DFT results

At the DFT-r2SCAN level, Sr2RhPdAl6 (space group No. 166) shows an absorption cross section per unit volume of a small sphere in water from 400 to 700 nm of 16 μm²/μm³ and an absorption cross section per unit volume of a small sphere in water from 700 to 1350 nm of 4.9 μm²/μm³.

According to DFT-r2SCAN, Ca2Pd4GeAs3 (space group No. 115) has an absorption cross section per unit volume of a small sphere in water from 400 to 700 nm of 32 μm²/μm³ and an absorption cross section per unit volume of a small sphere in water from 700 to 1350 nm of 5.2 μm²/μm³.

According to DFT-r2SCAN, ZrNb2V9 (space group No. 166) has an absorption cross section per unit volume of a small sphere in water from 400 to 700 nm of 10 μm²/μm³ and an absorption cross section per unit volume of a small sphere in water from 700 to 1350 nm of 3.7 μm²/μm³.

According to DFT-r2SCAN, RuRh6Pd (space group No. 123) has an absorption cross section per unit volume of a small sphere in water from 400 to 700 nm of 6.3 μm²/μm³ and an absorption cross section per unit volume of a small sphere in water from 700 to 1350 nm of 1.3 μm²/μm³.

At the DFT-r2SCAN level, HfPt9Sn2 (space group No. 123) shows an absorption cross section per unit volume of a small sphere in water from 400 to 700 nm of 8.8 μm²/μm³ and an absorption cross section per unit volume of a small sphere in water from 700 to 1350 nm of 2.5 μm²/μm³.

According to DFT-r2SCAN, Ca5Bi (space group No. 65) has an absorption cross section per unit volume of a small sphere in water from 400 to 700 nm of 28 μm²/μm³ and an absorption cross section per unit volume of a small sphere in water from 700 to 1350 nm of 8.1 μm²/μm³.

At the DFT-r2SCAN level, Mg2AgSn (space group P21/m) shows an absorption cross section per unit volume of a small sphere in water from 400 to 700 nm of 11 μm²/μm³ and an absorption cross section per unit volume of a small sphere in water from 700 to 1350 nm of 4.3 μm²/μm³.

At the r2SCAN+rVV10 level, Hg2SiF5 (space group No. 8) shows an absorption cross section per unit volume of a small sphere in water from 400 to 700 nm of 40 μm²/μm³ and an absorption cross section per unit volume of a small sphere in water from 700 to 1350 nm of 0.46 μm²/μm³.

At the DFT-r2SCAN level, CaY3Pd12 (space group No. 123) shows an absorption cross section per unit volume of a small sphere in water from 400 to 700 nm of 9.8 μm²/μm³ and an absorption cross section per unit volume of a small sphere in water from 700 to 1350 nm of 6.6 μm²/μm³.

According to DFT-r2SCAN, Sr2Ag3Zn2 (space group No. 12) has an absorption cross section per unit volume of a small sphere in water from 400 to 700 nm of 28 μm²/μm³ and an absorption cross section per unit volume of a small sphere in water from 700 to 1350 nm of 5.0 μm²/μm³.

At the DFT-r2SCAN level, CaRhSn (space group No. 129) shows an absorption cross section per unit volume of a small sphere in water from 400 to 700 nm of 19 μm²/μm³ and an absorption cross section per unit volume of a small sphere in water from 700 to 1350 nm of 6.9 μm²/μm³.

According to DFT-r2SCAN, Y3ZrIr4 (space group No. 123) has an absorption cross section per unit volume of a small sphere in water from 400 to 700 nm of 20 μm²/μm³ and an absorption cross section per unit volume of a small sphere in water from 700 to 1350 nm of 5.2 μm²/μm³.